{"formula": "SnCdCu2O4", "sg": "P4mm", "xc": "PBE+U", "density of states within about 0.2 eV of the Fermi level [states/eV per atom]": 0.180, "spin polarisation near the Fermi level [%]": -38.31}
{"formula": "1T-VS2", "sg": "P-3m1", "case": "on the lattice of TaS2", "xc": "LDA+SOC", "remark": "doubtful", "density of states within about 0.2 eV of the Fermi level [states/eV per atom]": 0.893}
{"formula": "TaTe2", "case": "sheet", "xc": "revPBE", "remark": "doubtful", "density of states within about 0.2 eV of the Fermi level [states/eV per atom]": 0.706}
{"formula": "CsCl-type LiPd", "sg": "Pm-3m", "xc": "PBE", "density of states within about 0.2 eV of the Fermi level [states/eV per atom]": 0.320, "mean Fermi velocity [10⁵ m/s]": 7.815, "energy relative to the P-6m2 structure [meV/atom]": 22.97}
{"formula": "CoPS3", "sg": "C2/m", "xc": "r2SCAN+rVV10", "density of states within about 0.2 eV of the Fermi level [states/eV per atom]": 0.392}
{"formula": "Al2MnLa", "sg": "P4/mmm", "xc": "PBEsol", "density of states within about 0.2 eV of the Fermi level [states/eV per atom]": 0.908, "mean Fermi velocity [10⁵ m/s]": 2.674, "spin polarisation near the Fermi level [%]": -17.95, "largest spin moment on one atom [μB]": 1.381}
{"formula": "Al5Cu3", "sg": "Pm", "case": "-3.6% biaxial strain in the (001) plane, other dimensions held", "xc": "revPBE+D3(BJ)", "density of states within about 0.2 eV of the Fermi level [states/eV per atom]": 0.281}
{"formula": "RuNi", "sg": "P4/mmm", "xc": "r²SCAN", "density of states within about 0.2 eV of the Fermi level [states/eV per atom]": 1.217, "mean Fermi velocity [10⁵ m/s]": 4.101}
{"formula": "Nb2TaSrC6", "sg": "Cm", "case": "-3.6% biaxial strain in the (010) plane, other dimensions held", "xc": "PBE", "density of states within about 0.2 eV of the Fermi level [states/eV per atom]": 0.378, "energy relative to the unstrained cell [meV/atom]": 37.61, "mean in-plane stress, positive in tension [GPa]": -14.51}
{"formula": "FeCo3", "sg": "Pm-3m", "xc": "BLYP", "density of states within about 0.2 eV of the Fermi level [states/eV per atom]": 1.059, "spin polarisation near the Fermi level [%]": -73.30, "largest spin moment on one atom [μB]": 2.673}
{"formula": "Co6TaTi", "sg": "P4/mmm", "case": "+2% uniaxial strain along [100]", "xc": "PBEsol", "density of states within about 0.2 eV of the Fermi level [states/eV per atom]": 1.150, "energy relative to the unstrained cell [meV/atom]": 3.346, "uniaxial stress, positive in tension [GPa]": 4.657}
{"formula": "NbFeSe4", "sg": "P-6m2", "xc": "LDA", "density of states within about 0.2 eV of the Fermi level [states/eV per atom]": 0.709, "spin polarisation near the Fermi level [%]": -14.05, "largest spin moment on one atom [μB]": 1.704}
{"formula": "FeMn3Si4", "sg": "R3", "xc": "PBEsol", "density of states within about 0.2 eV of the Fermi level [states/eV per atom]": 0.762, "spin polarisation near the Fermi level [%]": -39.45, "largest spin moment on one atom [μB]": 0.797}
{"formula": "Be", "sg": "P6_3/mmc", "case": "at 16 GPa", "xc": "PBE", "density of states within about 0.2 eV of the Fermi level [states/eV per atom]": 0.054, "Drude plasma energy (mean over directions) [eV]": 5.879, "Drude plasma energy (in the basal plane) [eV]": 6.307, "Drude plasma energy (along c) [eV]": 4.914, "resistivity times mean free path, ρλ (mean over directions) [10⁻¹⁶ Ω m²]": 18.43, "resistivity times mean free path, ρλ (in the basal plane) [10⁻¹⁶ Ω m²]": 16.35}
{"formula": "WNbTa2C4", "sg": "R3m", "case": "+4.5% shear strain between [1-100] and [11-20]", "xc": "PBEsol", "density of states within about 0.2 eV of the Fermi level [states/eV per atom]": 0.347, "energy relative to the unstrained cell [meV/atom]": 14.52, "shear stress [GPa]": 9.653}
{"formula": "NbMoS4", "sg": "Pm", "xc": "LAK", "density of states within about 0.2 eV of the Fermi level [states/eV per atom]": 0.422}